Computed values

At the r²SCAN+rVV10 level, CsAuSiTe3 (P213) shows a mass density of 5.73 g/cm³, a decomposition energy (negative if stable) of 90 meV per atom and a cohesion energy of 3.21 eV/atom.
At the r2SCAN level, MnAg3 (P4/mmm, #123) shows a magnetization M of 0.00 μB per atom.
At the r2SCAN level, Tl2AgGa3Al4S12 (P21) shows a κph,a (300 K, r2SCAN BTE) of 0.40 W m-1 K-1, a b-axis lattice thermal conductivity at 300 K from the Boltzmann transport equation with r2SCAN of 0.51 W m-1 K-1, a lattice contribution to the c-axis thermal conductivity at 300 K from Boltzmann transport theory at the r2SCAN level of 0.37 W m-1 K-1, a κ-weighted median phonon MFP (r2SCAN, BTE, 300 K) of 1.9 nm, an isotropic average of the lattice thermal conductivity tensor at 300 K without isotopic disorder (phonon Boltzmann equation, r2SCAN meta-GGA) of 0.43 W m-1 K-1 and a proportion of heat-carrying phonon scattering due to four-phonon interactions in an r2SCAN BTE calculation at 300 K of 17.0 %.
At the r2SCAN level, the (110) Pb3ZnO4 surface (P2_13, #198) shows an ionization potential (IP) of 5.74 eV.
According to r²SCAN+rVV10, TlGeTe2 (P2_1/c, #14) (temperature: 300) has a lattice contribution to the c-axis thermal conductivity at 300 K from Boltzmann transport theory at the r2SCAN level of 0.35 W m-1 K-1.
According to r2SCAN, the (102) NaMg4V3O12 surface (I-42d, #122) has a surface energy of 1.12 J m⁻².
At the r²SCAN+rVV10 with independent particles and HSE06's gap, at 589 nm level, Dy9S8F11 (Imm2, #44) (remark: 4f levels left out) shows a birefringence at 589 nm (if below the direct band gap) of 0.230 and a real part of the refractive index at 589 nm (provided the direct gap exceeds the photon energy) of 2.37.
At the r2SCAN level, YRuBe2B2 (Pbam, #55) shows a cell volume per atom of 11.2 Å^3/atom.